Computed values

HSE06 ΔSCF on r²SCAN+rVV10 geometries gives a surface O atom (bonded to H and Hf, and to Si of the adsorbate; 0.1 Å above the adsorbate-free surface's top heavy atom) beside reacted SiCl2 (split into ClSi (on Hf and O) and Cl (on Hf)) on hydroxylated m-HfO₂(1̄11) with terminal and bridging OH coverages of 2.3 and 2.3 nm⁻² (adsorbate coverage of 0.76 per nm²) (remark: its lab check passed, but had no case like this; other products may be lower) an O 1s core-level binding energy (CLBE, from the surface's pre-adsorption vacuum level, aligned to one measured peak) of 538.06 eV and an O 1s binding energy shift relative to the substrate peak of 2.87 eV.

PBEsol ΔSCF on r²SCAN+rVV10 geometries predicts that a surface O atom (bonded to H and Si, and to Mo of the adsorbate; level with the adsorbate-free surface's top heavy atom) beside the adsorbed product of the step O-MoCl2(OH)2* + H2O → O-MoCl(OH)3* + HCl (earlier: MoCl5 binds at O-H and loses Cl as HCl, then H2O replaces the grafted group's Cl with OH, releasing HCl (twice)) on α-cristobalite SiO2(101) with 4.9 single silanols per nm² (coverage 0.61 per nm²) (remark: its lab check passed, but had no case like this; the product may have lower forms) has an O 1s core-level binding energy (CLBE, from the surface's pre-adsorption vacuum level, aligned to one measured peak) of 538.91 eV and an O 1s binding energy shift relative to the substrate peak of 0.96 eV.